r²SCAN run on O9 Rh1 Ru2 Sr3 (P-3m1, no. 164) finished: DOS at EF = 0.20 per eV per atom
r²SCAN run on Al2 Ga1 Ni6 (P-3m1, no. 164) finished: DOS at EF = 0.63 per eV per atom
r²SCAN run on La2Co3IrAs4 (P-4m2) finished: DOS at EF = 0.47 per eV per atom
r²SCAN run on Rh9 Si2 Y3 Zn3 (P-62m, no. 189) finished: DOS at EF = 0.35 per eV per atom
r²SCAN run on Ti2MoZn (Fm-3m) finished: DOS at EF = 1.01 per eV per atom
r²SCAN+rVV10 run on Cu1 Pu1 Rb1 Se1 Te2 (P2₁/m, no. 11) finished: DOS at EF = 0.40 per eV per atom
r²SCAN run on Ag14 Au1 Mg1 (Amm2, no. 38) finished: DOS at EF = 0.26 per eV per atom
r²SCAN run on Ga1 Sc2 Zr1 (P4/mmm, no. 123) finished: DOS at EF = 0.78 per eV per atom